| Compound | Case | Theory | Remark | Common logarithm of the fraction of sites occupied by the intact molecule at equilibrium at 250 °C, disregarding reactions |
|---|---|---|---|---|
| clean W(110) | (cyclopentadienyl)tris(dimethylamido)hafnium adsorbed on a full inhibitor layer of 1-octanethiol (bound by OctSH → C8H17S* + ½ H2; 6.1 per nm²), less one molecule per cell,, 1.48 nm² cell, gas at 10 Pa | transition-state theory on optB88-vdW//r2SCAN+rVV10 | not checked against measurements; with estimated vibrations | -8.3 |
| OH-terminated amorphous SiO₂ (4.1 OH nm⁻²) | trihydrido(trimethylamine)aluminium adsorbed on a full inhibitor layer of (dimethylamino)trimethylsilane (bound by SiMe3(NMe2) + H* → SiC3H9* + C2H7N; 2.8 per nm²), 1.45 nm² cell, gas at 10 Pa | transition-state theory on r2SCAN+rVV10 | not checked against measurements; one patch of a glass that a learned potential made; the slab has a lower form; with estimated vibrations | -9.0 |
| amorphous HfO2 with 6.7 OH per nm² | trimethylgallium adsorbed on a full inhibitor layer of (dimethylamino)trimethylsilane (bound by SiMe3(NMe2) + H* → SiC3H9* + C2H7N; 2.5 per nm²), 1.19 nm² cell, gas at 10 Pa | transition-state theory on optB88-vdW//r2SCAN+rVV10 | not checked against measurements; one patch of a glass that a learned potential made; with estimated vibrations | -9.8 |
| bare TiN(100) | bis(acetylacetonato)dicarbonylruthenium adsorbed on a full inhibitor layer of aniline (bound by aniline → C6H6N* + ½ H2; 4.5 per nm²), less one molecule per cell,, 1.78 nm² cell, gas at 10 Pa | transition-state theory on r2SCAN+rVV10 | not checked against measurements; with estimated vibrations | -7.5 |